DFT results

## Ir (Fm-3m), (111) cleavage through a layer of interstitial H, 15.63 H per nm² or 1 per primitive cell of the plane, neutral cell, cut between atomic planes 2.22 Å apart
r²SCAN results
change in relaxed ideal work of fracture per H atom (energy at the new surface minus that in the bulk, negative if embrittling): -1.51 eV
relative change in relaxed work of separation with respect to the pure crystal: -74.9 %